First-principles data

compound; system; functional; remark; shortest edge of the pseudocubic cell [Å]; middle edge of the pseudocubic cell [Å]; longest edge of the pseudocubic cell [Å]
ZrO2 with the monoclinic P21/c structure, In acceptors on 12.5% of the cation sublattice, O-site vacancies (3.12%) providing charge compensation; fully relaxed, single Zr28In4O62 SQS; DFT-PBEsol; not checked against measurements; 5.162; 5.196; 5.325